## CuTiGe2 (space group I4/mmm, #139)
DFT-r2SCAN results
density: 7.10 g/cm³
energy above competing phases: 93 meV/atom
cohesive energy: 4.35 eV/atom
states at Fermi level: 0.45 per eV per atom

## MnP-type RuP(0 1 1) surface
learned potential, on a structure that it relaxed and DFT didn't results
adsorption energy of H by a learned potential, which relaxed the structure: -0.33 eV
adsorption energy of CH3 by a learned potential, which relaxed the structure: -0.06 eV
adsorption energy of H less that of CH3 by a learned potential, which relaxed the structure: -0.27 eV

## Ir(111) with a top layer of Cu3Pd (temp. 35 °C, pressure 100 Pa)
Our DFT code (PBE) results
lowest exchange energy with the second layer: 0.83 eV
barrier of O + H: 0.89 eV
log10 of the cleaning time in seconds: 1.16

## GaS with 25% GaSe, doped with 10^17.3 cm⁻³ Cd and 10^19.5 cm⁻³ Te, grown at 900 °C with anion share 0.85 and 10^0 bar of hydrogen
VASP (PBEsol with hybrid band edges) results
remark: hydrogen from H2 or its compound with the anion, whichever gives it the lower chemical potential
log10 of the holes per cm³: 10.22
log10 of the compensating charge per cm³: 17.28
supersaturation: -0.208 eV

## AlTl2Se2Br (space group Cccm, #66)
r2SCAN+rVV10 results
formation energy: -0.86 eV/atom

## GaSb doped to 10^18.95 cm⁻³ with magnesium and grown at 600 °C with the anion chemical potential a fraction 0.5 of the way from the anion-poor to the anion-rich limit
Our DFT code (r2SCAN) results
remark: an upper limit
log10 of the compensating charge per cm³: 12

## Ba4Li3SiP2 (space group Pm, #6)
DFT-r2SCAN results
formation energy: -0.76 eV/atom

## KBF4 (space group P21/m, #11)
DFT-r2SCAN results
density: 2.57 g/cm³
energy above competing phases: 10 meV/atom
cohesive energy: 5.00 eV/atom
experiment: KBF4 (Pnma): density = 2.505 g/cm³ (293 K)

## MgO: MgO with 1 C, 2 O, 1 Ti and 1 H added, and 1 Mg removed, in charge state +1, structure 2d89c4
Our DFT code (PBEsol) results
energy from the start: 0.68 eV

## Pd2RhLu (space group P4/mmm, #123)
DFT-r2SCAN results
density: 12.51 g/cm³
energy above competing phases: 74 meV/atom
cohesive energy: 5.23 eV/atom
states at Fermi level: 1.02 per eV per atom

## Al2YSi2(11-20) surface (space group P-3m1, #164)
DFT-r2SCAN results
surface energy: 1.17 J/m2

## IrLi (space group P63/mmc, #194)
r2SCAN+rVV10 results
density: 12.58 g/cm³
cohesive energy: 4.81 eV/atom
states at Fermi level: 0.53 per eV per atom

## TlAuY(3 1 1) surface (space group F-43m, #216)
DFT-r2SCAN results
surface energy: 0.93 J/m2

## defect chalcopyrite Al2HgS4
a search for surface states (r2SCAN) results
calculated gap at the face: 1.69 eV

## RbBr2F (space group P4/mmm, #123)
DD-r2SCANH with spin-orbit coupling results
excess of the least direct gap over the band gap by DD-r2SCANH: 0.00 eV

## Ir3TiB4 (space group P63/m, #176)
DFT-r2SCAN results
density: 13.21 g/cm³
energy above competing phases: 75 meV/atom
cohesive energy: 6.85 eV/atom
states at Fermi level: 0.41 per eV per atom

## Ta2LiCS2 (space group P-3m1, #164), face: (0 0 1)
PET-OMat, on slabs that it relaxed and DFT didn't results
mean surface energy of the equilibrium shape, from slabs that a learned potential alone relaxed: 0.60 J/m²
share of the equilibrium shape on its main form of face, from slabs that a learned potential alone relaxed: 70 %
flatness of the equilibrium shape, from slabs that a learned potential alone relaxed: 1.63
elongation of the equilibrium shape, from slabs that a learned potential alone relaxed: 1
sphericity of the equilibrium shape, from slabs that a learned potential alone relaxed: 0.82
share of the equilibrium shape on {001}, from slabs that a learned potential alone relaxed: 29 %

## La2SbI2 (space group P-3m1)
vdW-DF3-opt2 results
volume: 38.5 Å³/atom

## C: diamond with 1 C and 3 H added, in charge state +1, structure 697ca6
Our DFT code (PBEsol) results
energy from the start: -2.68 eV

## L12 InLa3 (space group Pm-3m, #221)
r2SCAN+rVV10 results
remark: the magnetic order is undecided
largest atomic moment: 0.14 μB
magnetisation: 0.06 T
size of the spin polarisation at Fermi level: 15 %
lead of parallel spins over the best other order: 1 meV per magnetic atom

## Al2USi2 (space group Cmmm, #65)
DFT-r2SCAN results
volume: 17.6 Å³/atom

## Ge, doped with 10^20.5 cm⁻³ Ga, grown at 750 °C with 10^0 bar of hydrogen
VASP (PBEsol with hybrid band edges) results
log10 of the holes per cm³: 20.50

## CuPt7NiV (space group Pm, #6)
DFT-r2SCAN results
calculated band gap: 0.00 eV

## Mg4PCl5 (space group C2/m)
DFT-HSE06 results
calculated band gap: 2.87 eV